DFT results

[r²SCAN molecular dynamics] monoclinic HfO₂(1̄11), starting from the bare surface, with 2 F put in place of O at 1.5 per nm², recoil ejection of HfF from the surface, collective outward surface-normal recoil of 25.41 eV on HfF with its co-shared ligands, 6 Hf-O and 1 F-Hf substrate bonds, Hf 1.93 Å below the highest atom, 1.31 nm² cell, 0 K, one trajectory, ejecta = kicked atoms and ligands that came along, less those that separated: highest inward force on the departing fragment = 6.15 eV/Å, vertical rise of the escaping fragment at the force maximum = 4.10 Å